| formula | case | functional | remark | transition-state energy relative to that on the clean surface, both referenced to the gas phase [eV] |
|---|---|---|---|---|
| reaction Ru(PhEt)(chd)* → Ru(cyclo[C(CHCH3)CHCHCHCHCH])(chd)* + H* on Ru(0001) precovered with 3.8 NH per nm² | 1.59 nm² cell, PhEt: ethylbenzene, chd: 1,3-cyclohexadiene | RPBE//rev-vdW-DF2 | - | 0.90 |
| reaction Mo(C6H6)2* + O* → Mo(cyclo[CCHCHCHCHCH])(C6H6)* + OH* on Mo(110) precovered with 4.6 O per nm² | slab area 1.75 × 10⁻¹⁴ cm² per cell | optB88-vdW//rev-vdW-DF2 | the same calculation in rev-vdW-DF2 missed its lab check on clean surfaces' barriers; the clean surface's cell may differ in width | 0.51 |
| the reaction Ir(acac)3* + O* → Ir(CH3C(O)CC(CH3)O)(acac)2* + OH* on Ir(111) precovered with 5.0 O per nm² | 1.61 nm² cell, acac: acetylacetonate | r2SCAN+rVV10//rev-vdW-DF2 | the same calculation in rev-vdW-DF2 missed its lab check on clean surfaces' barriers; the barrier may be too high, as the path starts above the reactants' lowest state; the clean surface was searched harder than the layer; the clean surface's cell may differ in width | 0.55 |
| decomposition of surface-bound (CH$_{3}$)$_{3}$CNH$_{2}$ to surface-bound CH$_{3}$C(CH$_{2}$)(CH$_{3}$)NH$_{2}$ and H on Rh(111) with 7.9 coadsorbed NH per nm² | slab area 1.01 × 10⁻¹⁴ cm² per cell | RPBE//rev-vdW-DF2 | the layer rearranges into a higher form than its reference, and a lower one may exist; it binds differently on the clean surface | 2.43 |
| the reaction SiH2Cl2* → SiHCl2* + H* on Ni/Si-terminated NiSi(111) precovered with 2.6 Si per nm² | 1.16 nm² cell | optB88-vdW//rev-vdW-DF2 | the same calculation in rev-vdW-DF2 missed its lab check on clean surfaces' barriers; it binds differently on the clean surface | 0.13 |
| MoO$_{2}$Cl$_{2}$* dissociation into MoOCl$_{2}$* and O* on the Si-terminated (112) surface of tetragonal MoSi$_{2}$ with 7.3 preadsorbed H atoms per nm² | slab area 1.24 × 10⁻¹⁴ cm² per cell | r2SCAN+rVV10//rev-vdW-DF2 | the same calculation in rev-vdW-DF2 missed its lab check on clean surfaces' barriers; the surface itself rearranges; the layer rearranges into a higher form than its reference, and a lower one may exist; the clean surface was searched harder than the layer | 0.39 |
| the reaction Co(CH2CHCH2)(CO)3* → Co(CH2CHCH)(CO)3* + H* on Co/Si-terminated CoSi(100) precovered with 14.1 Si per nm² | 1.56 nm² cell | rev-vdW-DF2 | this method missed its lab check on clean surfaces' barriers; the surface itself rearranges; the clean surface was searched harder than the layer; the clean surface's cell may differ in width; it binds differently on the clean surface | 1.60 |
| TiSi$_{2}$(111) surface reaction SiH$_{4}$* → SiH$_{3}$* + H* (C54 structure, Si-terminated slab, 7.3 at./nm² of preadsorbed Cl) | slab area 1.36 × 10⁻¹⁴ cm² per cell | rev-vdW-DF2 | this method missed its lab check on clean surfaces' barriers; the layer has a lower arrangement that the search missed; the surface itself rearranges; counts from the reactant's rearranged layer; the top may be too high, as its layer is in a higher form than the reactant's; may include a further rebuilding of the surface; the clean surface's value is doubtful; it binds differently on the clean surface | 0.63 |
| reaction Cu(acac)2* → Cu(CH3C(O)CHC(CH2)O)(acac)* + H* on Al-terminated θ-CuAl2(001) precovered with 2.7 CH3CH(CH2)CH3 per nm² | 1.83 nm² cell, acac: acetylacetonate | optB88-vdW//rev-vdW-DF2 | the same calculation in rev-vdW-DF2 missed its lab check on clean surfaces' barriers; the surface itself rearranges; the search may have missed a lower arrangement of the layer; the clean surface was searched harder than the layer | 0.39 |
| the reaction Ni(iPr-amd)2* → Ni(CH3CH(CH2)NC(CH3)NCH(CH3)CH3)(iPr-amd)* + H* on Al/Ni-terminated NiAl(110) precovered with 2.4 CH3 per nm² | 1.64 nm² cell, iPr-amd: N,N'-diisopropylacetamidinate | r2SCAN+rVV10//rev-vdW-DF2 | the same calculation in rev-vdW-DF2 missed its lab check on clean surfaces' barriers; the clean surface was searched harder than the layer; it binds differently on the clean surface | 1.03 |